First-principles data

Compound & Space group & System & Method & Remark & Substitutional energy [eV] \\
\hline
BaOsF6 & R-3m & Ca substituting for Ba, 1 in 4 & HSE06 & doubtful: it includes the strain energy of another functional's geometry & 1.38 \\
rock-salt titanium monocarbide & - & ruthenium atom occupying a titanium lattice site (RuTi), 1 out of 16 & PBEsol & - & 3.32 \\
orthorhombic lanthanum gallate & - & cadmium atom occupying a gallium lattice site (CdGa), 1 out of 8 & r2SCAN+rVV10 & - & 4.76 \\
LaRuPdSi2 & I-4m2 & Ba substituting for La, 1 in 9 & r2SCAN & - & 1.64 \\